First-principles data

At the DD-r2SCANH with spin-orbit coupling level, cubic Hf3SiO8 (space group P-43m, No. 215) shows a calculated band gap of 6.9 eV.
At the DFT-r2SCAN level, Ruddlesden–Popper Sr3Zr2O7 (space group Cmc21, No. 36) shows a calculated band gap of 4.3 eV.